Computed values

bare cubic TaN(100), distorted, surface Ta atom (bonded to 5 N, and to Cl of the adsorbate; 0.7 Å below the adsorbate-free surface's top heavy atom; one of 2 alike) beside intact adsorbed MoO2Cl2, coverage 0.65 per nm² by PBEsol ΔSCF on r2SCAN+rVV10 geometries (remark: its lab check passed, but had no case like this; the thin slab distorts; the surface is metastable, as it has a lower form; the slab is probably too thin, so it may be 0.4 eV off; its calibration, in a metal, may not carry over) → BE(Ta 4f7/2) relative to the Fermi edge with single-line experimental calibration 23.93 eV